Crystal  Case  Method  Remark  Energy of the crystal that it was cut from relative to the bulk monoclinic (P21/c) phase [meV per cation]
a free-standing (001) film of 6 cation layers cut from polar orthorhombic (Pca21) ZrO2  polar axis c, with 2 × (F⁻ added on the positive face and O replaced by F on the negative face) per 27 Å² cell, faces named by its polarization as cut  r²SCAN+rVV10  not checked against measurements  34.8